Calculated properties

When InAs (F-43m) with Pb on 3.12% of the In sites (5.6×10²⁰ cm⁻³) (periodic array of neutral dopants, at the undoped r2SCAN+rVV10 lattice, no spin-orbit coupling) is calculated with r²SCAN (remark: not checked against measurements; its carriers are neither clearly free nor bound), the magnetic moment of the lead atom is 0.01 Bohr magnetons and the magnetic moment on the neighbours of Pb is 0.04 Bohr magnetons.